Computed values

Al2AuNi3 (No. 191) by GGA-PBEsol -> ΔHf -0.2 eV atom⁻¹
PdNi6 (C2/m) by PET-OMat-S (machine-learned potential) -> ΔHf 0.0 eV atom⁻¹
Ca2IrO6Zn (No. 12) by GGA-PBEsol -> ΔHf -1.8 eV atom⁻¹
Co2FePb (No. 225) by GGA-PBEsol -> ΔHf 0.3 eV atom⁻¹
IrRhW6 (No. 200) by r2SCAN+SOC -> ΔHf 0.0 eV atom⁻¹
CrMn2Rh12W (No. 139) by r²SCAN -> ΔHf -0.2 eV atom⁻¹
W2Sn3Se10 (C2/m) by PET-MAD-S 1.6 (machine-learned potential) (remark: doubtful: it includes the strain energy of another functional's geometry) -> ΔHf -0.3 eV atom⁻¹
C8H7BrO2Ru (No. 2) by r2SCAN+D3(BJ) -> ΔHf -0.3 eV atom⁻¹
BiLa4Te3 (No. 65) by GGA-PBEsol -> ΔHf -1.5 eV atom⁻¹
Mo14NbTi (No. 65) by PET-MAD-S 1.6 (machine-learned potential) -> ΔHf -0.1 eV atom⁻¹
SnMo2Se4Te2 (Cm) by optB88-vdW (remark: doubtful: it includes the strain energy of another functional's geometry) -> ΔHf -0.2 eV atom⁻¹
C6H2Br2N2O (No. 19) by rVV10 -> ΔHf 0.1 eV atom⁻¹
BrPdSe (No. 12) by MS2 (remark: doubtful: it includes the strain energy of another functional's geometry) -> ΔHf -0.4 eV atom⁻¹
Co2CuFe2Ga2Ni (No. 115) by vdW-DF-cx (remark: doubtful: it includes the strain energy of another functional's geometry) -> ΔHf -0.1 eV atom⁻¹
La2LuO6Y (No. 6) by GGA-PBEsol -> ΔHf -3.6 eV atom⁻¹
GaInNSb (No. 156) by SevenNet-l3i5 (machine-learned potential) -> ΔHf 0.1 eV atom⁻¹